Calculated properties

When monoclinic Cu2Au3Zn2 (C2/m) is calculated with DFT-r2SCAN, the reflectance at 450 nm is 60 %, the reflectance at 550 nm is 73 %, the reflectance at 633 nm is 81 % and the reflectance at 650 nm is 81 %.

When hexagonal CaCuIn (P-62m) is calculated with DFT-r2SCAN, the reflectance at 450 nm is 47 %, the reflectance at 550 nm is 66 %, the reflectance at 633 nm is 65 % and the reflectance at 650 nm is 65 %.

When rhombohedral Fe3InSnS2 (R-3m) is calculated with DFT-r2SCAN, the reflectance at 450 nm is 41 %, the reflectance at 550 nm is 41 %, the reflectance at 633 nm is 45 % and the reflectance at 650 nm is 46 %.

We ran DFT-r2SCAN on rhombohedral Sc4Ru2CuSn (R-3m) and found that its reflectance at 450 nm is 44 %, its reflectance at 550 nm is 43 %, its reflectance at 633 nm is 43 % and its reflectance at 650 nm is 42 %.

We ran DFT-r2SCAN on orthorhombic ScMgIn2 (Cmcm) and found that its reflectance at 450 nm is 55 %, its reflectance at 550 nm is 58 %, its reflectance at 633 nm is 60 % and its reflectance at 650 nm is 60 %.

When orthorhombic MgGa6Sn (Amm2) is calculated with DFT-r2SCAN, the reflectance at 450 nm is 89 %, the reflectance at 550 nm is 89 %, the reflectance at 633 nm is 88 % and the reflectance at 650 nm is 88 %.

When orthorhombic TiNiRuZn (Pmmm) is calculated with DFT-r2SCAN, the reflectance at 450 nm is 57 %, the reflectance at 550 nm is 61 %, the reflectance at 633 nm is 60 % and the reflectance at 650 nm is 60 %.

We ran DFT-r2SCAN on tetragonal SrScPt2Cu (I-4m2) and found that its reflectance at 450 nm is 41 %, its reflectance at 550 nm is 44 %, its reflectance at 633 nm is 48 % and its reflectance at 650 nm is 50 %.

When tetragonal CaInP (P4/nmm) is calculated with r²SCAN+rVV10, the reflectance at 450 nm is 34 %, the reflectance at 550 nm is 32 %, the reflectance at 633 nm is 35 % and the reflectance at 650 nm is 35 %.

We ran DFT-r2SCAN on ScHf5Zr6 (Cmmm) and found that its reflectance at 450 nm is 48 %, its reflectance at 550 nm is 52 %, its reflectance at 633 nm is 59 % and its reflectance at 650 nm is 61 %.

When orthorhombic LuSn2 (Cmcm) is calculated with DFT-r2SCAN, the reflectance at 450 nm is 54 %, the reflectance at 550 nm is 57 %, the reflectance at 633 nm is 59 % and the reflectance at 650 nm is 60 %.

When WMnAl2 (P4mm) is calculated with DFT-r2SCAN, the reflectance at 450 nm is 56 %, the reflectance at 550 nm is 54 %, the reflectance at 633 nm is 54 % and the reflectance at 650 nm is 54 %.

When tetragonal Hf2Ta2Rh (I4/mmm) is calculated with DFT-r2SCAN, the reflectance at 450 nm is 54 %, the reflectance at 550 nm is 53 %, the reflectance at 633 nm is 56 % and the reflectance at 650 nm is 57 %.

We ran DFT-r2SCAN on tetragonal BaCu2Sb2 (I4/mmm) and found that its reflectance at 450 nm is 43 %, its reflectance at 550 nm is 50 %, its reflectance at 633 nm is 51 % and its reflectance at 650 nm is 51 %.

We ran DFT-r2SCAN on tetragonal FeAlSi (I4mm) and found that its reflectance at 450 nm is 48 %, its reflectance at 550 nm is 45 %, its reflectance at 633 nm is 44 % and its reflectance at 650 nm is 43 %.

When hexagonal ordered Hf0.5Ti0.5Sb0.5As0.5 (P-6m2) is calculated with DFT-r2SCAN, the reflectance at 450 nm is 47 %, the reflectance at 550 nm is 48 %, the reflectance at 633 nm is 47 % and the reflectance at 650 nm is 47 %.

We ran DFT-r2SCAN on hexagonal TaCo (P6_3/mmc) and found that its reflectance at 450 nm is 54 %, its reflectance at 550 nm is 57 %, its reflectance at 633 nm is 59 % and its reflectance at 650 nm is 59 %.

We ran DFT-r2SCAN on monoclinic Y6P5Se (C2/m) and found that its reflectance at 450 nm is 34 %, its reflectance at 550 nm is 34 %, its reflectance at 633 nm is 33 % and its reflectance at 650 nm is 33 %.

We ran r²SCAN+rVV10 on orthorhombic In6SnBi2 (Amm2) and found that its reflectance at 450 nm is 76 %, its reflectance at 550 nm is 76 %, its reflectance at 633 nm is 76 % and its reflectance at 650 nm is 76 %.

When tetragonal K2Mg5Sn3 (I4/mmm) is calculated with DFT-r2SCAN, the reflectance at 450 nm is 54 %, the reflectance at 550 nm is 56 %, the reflectance at 633 nm is 53 % and the reflectance at 650 nm is 52 %.

We ran DFT-r2SCAN on monoclinic Y2ZrAu6 (C2/m) and found that its reflectance at 450 nm is 41 %, its reflectance at 550 nm is 49 %, its reflectance at 633 nm is 52 % and its reflectance at 650 nm is 52 %.

We ran DFT-r2SCAN on orthorhombic Ca2Co2Rh2IrB4 (Fmmm) and found that its reflectance at 450 nm is 42 %, its reflectance at 550 nm is 45 %, its reflectance at 633 nm is 47 % and its reflectance at 650 nm is 48 %.

When tetragonal Sr2IrCu3Ge4 (P-4m2) is calculated with DFT-r2SCAN, the reflectance at 450 nm is 38 %, the reflectance at 550 nm is 57 %, the reflectance at 633 nm is 68 % and the reflectance at 650 nm is 68 %.

We ran DFT-r2SCAN on rhombohedral BaNiRhCu (R3m) and found that its reflectance at 450 nm is 54 %, its reflectance at 550 nm is 55 %, its reflectance at 633 nm is 55 % and its reflectance at 650 nm is 56 %.

We ran DFT-r2SCAN on cubic PtRh2S4 (Fd-3m) and found that its reflectance at 450 nm is 48 %, its reflectance at 550 nm is 46 %, its reflectance at 633 nm is 48 % and its reflectance at 650 nm is 48 %.

When orthorhombic TiNb2Rh3 (Cmmm) is calculated with DFT-r2SCAN, the reflectance at 450 nm is 56 %, the reflectance at 550 nm is 57 %, the reflectance at 633 nm is 58 % and the reflectance at 650 nm is 58 %.

When tetragonal Rh2IrZn (P4/mmm) is calculated with DFT-r2SCAN, the reflectance at 450 nm is 70 %, the reflectance at 550 nm is 73 %, the reflectance at 633 nm is 70 % and the reflectance at 650 nm is 69 %.

When tetragonal Hf3Cu4 (I4/mmm) is calculated with DFT-r2SCAN, the reflectance at 450 nm is 54 %, the reflectance at 550 nm is 51 %, the reflectance at 633 nm is 52 % and the reflectance at 650 nm is 52 %.

When tetragonal Ti3RuIr2 (P4/mmm) is calculated with DFT-r2SCAN, the reflectance at 450 nm is 54 %, the reflectance at 550 nm is 55 %, the reflectance at 633 nm is 51 % and the reflectance at 650 nm is 50 %.

When tetragonal MgPd14Al (P4/mmm) is calculated with DFT-r2SCAN, the reflectance at 450 nm is 61 %, the reflectance at 550 nm is 66 %, the reflectance at 633 nm is 69 % and the reflectance at 650 nm is 69 %.

We ran DFT-r2SCAN on cubic PtBiSb (P2_13) and found that its reflectance at 450 nm is 63 %, its reflectance at 550 nm is 61 %, its reflectance at 633 nm is 61 % and its reflectance at 650 nm is 61 %.

We ran DFT-r2SCAN on orthorhombic ZrSnSb (Fddd) and found that its reflectance at 450 nm is 53 %, its reflectance at 550 nm is 53 %, its reflectance at 633 nm is 55 % and its reflectance at 650 nm is 55 %.